compound & symmetry & system & theory & remark & result \\
\hline
Zr$_{4}$PtZn & C2/m & - & GGA-PBE & - & calculated E$_{gap}$ 0.00 eV \\
C54 titanium disilicide & Fddd & (100)-oriented surface, 6.0 Å thick film & PET-OMAD-S (machine-learned potential) & - & surface energy γ 2.29 J/m² \\
VCrH & Cm & (010)-oriented surface, 5.8 Å thick film & GGA-PBE & doubtful & surface energy γ 2.53 J/m² \\
Ag$_{2}$CuAl$_{9}$ & P4/mmm & Si$_{Al}$ defect (site 2 of 4), 1 in every 36 substituted & PET-MAD-S 1.6 (machine-learned potential) & - & energy of substitution 0.70 eV \\